DFT results

* w-ZnO:Be with Be at 8.33% of cation sites, ε = -2% (biaxial), (0001) film, Zn44Be4O48 SQS supercell, collective wurtzite-to-wurtzite inversion via the layered-hexagonal geometry: r²SCAN+rVV10 (remark: not checked against measurements) polarisation switching barrier 332.5 meV per formula unit, ΔE between final and initial polarization states, E_final − E_initial, with dopants kept on their original sites 0.1 meV per formula unit, half of the polarisation reversal 2P_s along the c-axis 96.8 μC/cm²
* Al,Ti-codoped polar orthorhombic (Pca2_1) Hf0.5Zr0.5O2 with Al on 6.25% and Ti on 3.12% of the cation sites and compensating vacancies on 1.56% of the O sites, zero stress, one Zr15Hf14Al2TiO63 SQS supercell, coherent switching path through the t-phase: DFT-PBEsol (remark: not checked against measurements; the tetragonal structure is distorted) polarisation switching barrier 54.5 meV per formula unit, ΔE between final and initial polarization states, E_final − E_initial, with dopants kept on their original sites 39.2 meV per formula unit, half of the polarisation reversal 2P_s along the c-axis 44.5 μC/cm²
* polar orthorhombic (Pca21) Hf0.25Zr0.75O2 with Sc on 6.25% of the cation sites and compensating vacancies on 1.56% of the O sites, stress-free, one quasi-random Zr23Hf7Sc2O63 cell, uniform polarization reversal with the polar and spacer layers swapping roles: r²SCAN+rVV10 (remark: not checked against measurements) polarisation switching barrier 41.4 meV per formula unit, ΔE between final and initial polarization states, E_final − E_initial, with dopants kept on their original sites 12.7 meV per formula unit, half of the polarisation reversal 2P_s along the c-axis 49.5 μC/cm²
* polar Pca2₁ HfO2 with cation-site fractions of 6.25% Sr and 12.5% Nb, zero stress, single Hf26Nb4Sr2O64 SQS, homogeneous polarization switching via Pbcm, O ions crossing the cation planes: DFT-r2SCAN (remark: not checked against measurements) polarisation switching barrier 159.8 meV per formula unit, ΔE between final and initial polarization states, E_final − E_initial, with dopants kept on their original sites 0.7 meV per formula unit, half of the polarisation reversal 2P_s along the c-axis 73.8 μC/cm²
* polar orthorhombic (Pca21) ZrO2, (101) film at 0% biaxial strain, uniform polarization reversal with the polar and spacer layers swapping roles: DFT-r2SCAN (remark: not checked against measurements; another path to the same state is lower) polarisation switching barrier 57.3 meV per formula unit
* wurtzite AlN with Zn on 16.7% of the cation sites and Hf on 16.7% of the cation sites, (0001) film at +2% biaxial strain, one quasi-random Al32Zn8Hf8N48 cell, uniform polarization reversal through the layered hexagonal structure: DFT-PBEsol (remark: not checked against measurements) polarisation switching barrier 170.4 meV per formula unit, ΔE between final and initial polarization states, E_final − E_initial, with dopants kept on their original sites -7.3 meV per formula unit, half of the polarisation reversal 2P_s along the c-axis 107.3 μC/cm²
* w-ZnO:Be with Be at 25% of cation sites, ε = -3% (biaxial), (0001) film, Zn36Be12O48 SQS supercell, collective wurtzite-to-wurtzite inversion via the layered-hexagonal geometry: HSE06 on r²SCAN+rVV10 geometries (remark: not checked against measurements; the band's highest image may be no saddle) polarisation switching barrier 271.4 meV per formula unit
* polar Pca2₁ HfO2 with cation-site fractions of 6.25% La and 6.25% P, unstressed, one Hf28La2P2O64 SQS, +P to −P along the lowest unconstrained path located, 32 f.u. switched: HSE06 on r²SCAN+rVV10 geometries (remark: not checked against measurements; the polar phase is strongly distorted) polarisation switching barrier 26.5 meV per formula unit
* wurtzite AlN co-doped with Ti on 8.33% of cation sites and C on 8.33% of anion sites, unstressed, one Al44Ti4C4N44 SQS, uniform polarity inversion across the flat-layer hexagonal state: HSE06 on r²SCAN+rVV10 geometries (remark: not checked against measurements) polarisation switching barrier 171.8 meV per formula unit
* polar orthorhombic (Pca21) ZrO2 with N on 3.12% of the anion sites and compensating vacancies on 1.56% of the O sites, (001) film at 0% biaxial strain, Zr32O61N2 cell, lowest unconstrained path found for polarization reversal in 32 formula units: DFT (LDA) (remark: not checked against measurements; its saddle is one of uniform reversal) polarisation switching barrier 28.2 meV per formula unit
* polar Pca2₁ Hf0.5Zr0.5O2 with cation-site fractions of 6.25% Sc and 3.12% W, unstressed, one Zr15Hf14Sc2WO64 SQS, +P to −P along the lowest unconstrained path located, 32 f.u. switched: HSE06 on r²SCAN+rVV10 geometries (remark: not checked against measurements) polarisation switching barrier 38.4 meV per formula unit
* polar Pca2₁ ZrO2 with cation-site fractions of 6.25% Ca and 12.5% Nb, zero stress, one Zr26Nb4Ca2O64 SQS supercell, coherent switching path through the t-phase: HSE06 on r²SCAN+rVV10 geometries (remark: not checked against measurements) polarisation switching barrier 27.9 meV per formula unit